{"compound": "BeCd4Se5", "space_group": "I-4", "method": "HSE06", "calculated smallest direct gap [eV]": 1.931}